First-principles data

C14 Laves phase TaCo₂, +3% uniaxial strain along [11-20] by EAM (force field) → strain energy 6.408 meV atom⁻¹, σ (uniaxial, tension positive) 5.109 GPa
In₂Al₅P₅Sb₂ (R3m), -1.5% uniaxial strain along [11-20] by DFT (PBEsol) → strain energy 1.684 meV atom⁻¹, σ (uniaxial, tension positive) -1.457 GPa